First-principles data

3R-MoS₂ (space group R3m, no. 160), -1.5% uniaxial deformation along [112̄0]
functional: rev-vdW-DF2
theoretical smallest direct gap: 1.793 eV

defect chalcopyrite CdAl₂Te₄
functional: DD-r2SCANH
theoretical smallest direct gap: 2.865 eV

AsPO2F6 (space group P-1), at 4 GPa
functional: r2SCAN+D3(BJ)
theoretical smallest direct gap: 5.995 eV

Mg₃ZnSi₂O₈ (space group Cm, no. 8), +1% uniaxial deformation along [001]
functional: RS-DDH
theoretical smallest direct gap: 6.986 eV

Ge7Si3 (space group R3m), +1.6% biaxial strain in the (11-20) plane
functional: HSEsol
theoretical smallest direct gap: 1.128 eV
energy relative to the unstrained cell: 6.612 meV/atom
mean in-plane stress, positive in tension: 3.011 GPa

CaCd2As2 (space group P-3m1)
functional: WC
theoretical smallest direct gap: 0.162 eV

BeZn₂S₃ (space group Imm2, no. 44), 9 GPa
functional: HSE06
theoretical smallest direct gap: 4.195 eV

AgTl₂AlF₆ (space group Fm3̄m, no. 225)
functional: r2SCAN
theoretical smallest direct gap: 3.436 eV

rhombohedral BaTiO₃ (space group R3m, no. 160), -2.4% uniaxial deformation along [11̄00]
functional: LDA
theoretical smallest direct gap: 2.517 eV
measured: unstrained BaTiO3 (tetragonal, P4mm): smallest direct gap 3.05 eV (single crystal, 298 K, from k^2 extrapolation, optical absorption edge)

LiLu₂AuO₂Te₂ (space group P4̄m2, no. 115)
functional: PBEsol
theoretical smallest direct gap: 1.059 eV

Mg₂Cd₂HgSeTe₄ (space group Cm, no. 8), ε_biax = -3% in the (010) plane, all other strains zero
functional: mBJ
theoretical smallest direct gap: 1.714 eV

Ba₃MgO₄ (space group Pmmm, no. 47)
functional: HSE06
theoretical smallest direct gap: 3.043 eV

CsSnGaF₆ (space group P1, no. 1), -3.6% uniaxial deformation along [001]
functional: PBEsol
theoretical smallest direct gap: 4.659 eV

ScSBr (space group C2/m)
functional: r2SCAN
theoretical smallest direct gap: 2.968 eV

ordered Sn₀.₅Si₀.₅O₂ (space group Cmmm, no. 65), +1% uniaxial deformation along [001]
functional: RS-DDH
theoretical smallest direct gap: 4.742 eV

AuInTe₂ (space group P1, no. 1), (001) in-plane biaxial strain of -1.6%
functional: HSE06
theoretical smallest direct gap: 1.824 eV
energy relative to the unstrained cell: 2.842 meV/atom
mean in-plane stress, positive in tension: -0.889 GPa